{"formula": "antiparallel bilayer of GaSe-type AlSe on HfSe2 with its upper layer shifted 7/12 of the cell's long diagonal from AbC CbbC stacking", "case": "labels start at the bottom plane, anions in upper case, common lattice imposed by strain, AbC AccA falls at 1/3", "xc": "r2SCAN+rVV10", "remark": "not checked against measurements", "energy relative to AbC AccA stacking [meV per unit cell]": 16.61, "van der Waals gap (distance between facing atomic planes) [angstrom]": 3.359, "electrostatic potential difference (vacuum above minus vacuum below) [mV]": 32.2}